Calculated properties

We ran r²SCAN on a-SiO<sub>2</sub>/a-HfO<sub>2</sub> (oxide layer: 75% B + 25% Ta) (remark: a learned potential made the glass) and found that its increase in total thickness (Δd) is 2.51 Å and its formation energy per cation from the crystalline oxide is 0.128 eV.